First-principles data

dissociation of adsorbed cyclo[C(CH3)CHCCHCH] into adsorbed cyclo[C(CH2)CHCCHCH] and adsorbed H on the Al-terminated D023 ZrAl3(110) slab / harmonic transition-state theory on r²SCAN+rVV10//rev-vdW-DF2 (remark: the same calculation in rev-vdW-DF2 missed its lab check on barriers) / log₁₀ of the forward rate constant kf (s⁻¹) at 200 °C: 0.1 / log₁₀ of the forward rate constant kf (s⁻¹) at 300 °C: 2.2 / log₁₀ of the forward rate constant kf (s⁻¹) at 400 °C: 3.7 / log10 of the reverse rate coefficient in s⁻¹ per surface site at 300 °C, for unit coverages of the reacting species: 4.5